| formula | space group | case | method | remark | result | measured |
|---|---|---|---|---|---|---|
| marcasite FeTe2 | Pnnm | (010) surface, 12.3 Å film | DFT-PBE | doubtful: it includes the strain energy of another functional's geometry | surface energy σ 0.8 J m⁻² | - |
| PdCo3Si8 | Cmmm | - | DFT (LDA) | - | unit cell dimension a 7.568 Å; b-axis lattice constant 10.88 Å; unit-cell parameter c 3.761 Å | - |
| Pd2SeO | No. 69 | - | DFT-r2SCAN | doubtful | near-Fermi-level density of states (DOS, window half-width ≈ 0.4 eV) 0.319 states/eV per atom | - |
| CuAl2-type NiZr2 | - | neutral zirconium antisite on the nickel site, 24 atoms per supercell | DFT-r2SCAN | - | near-Fermi-level density of states (DOS, window half-width ≈ 0.4 eV) 1.116 states/eV per atom | - |
| (11-20)-oriented rhombohedral perovskite CsGeCl3 surface | - | 11.6 Å thin film | DFT-PBEsol | doubtful: it includes the strain energy of another functional's geometry | surface energy σ 0.1 J m⁻² | - |
| SnSi3CGe3 | No. 8 | - | vdW-DF | doubtful: it includes the strain energy of another functional's geometry | enthalpy of formation 0.3 eV per atom | - |
| α-quartz SiO2 | No. 152 | boron substituting for silicon, 1 in every 9 substituted | DFT-r2SCAN | - | total spin moment m_s of the cell 1 Bohr magnetons; maximum atom-resolved spin moment 0.260 Bohr magnetons | - |
| Tl3AsSe3 | R3m | - | DFT-PBE | - | calculated largest E_g near the Fermi energy 0.895 eV; calculated highest occupied to lowest unoccupied eigenvalue gap 0.895 eV | band gap = 1.3 eV |